DFT results

| Crystal | Case | Method | Remark | a_iso(¹⁷O) [MHz] | Uniaxial hyperfine constant b of the oxygen-17 nucleus (A∥ = a + 2b) [MHz] | CQ(¹⁷O) [MHz] | Asymmetry parameter η | Voronoi spin population of the atom [electrons] | Atomic s spin population ρs (PAW sphere) [electrons] |
|---|---|---|---|---|---|---|---|---|---|
| low quartz (SiO2) | Pb replacing Si, charge +1, spin 1/2, about C1 symmetry, nucleus: O with 2 Si at 1.59 to 1.64 Å, 2.54 Å from the atom with the most spin | HSE06 | HSE06, which gave the structure, may spread the hole too far | -8.96 | -11.9 | -4.80 | 0.32 | 0.064 | 0.002 |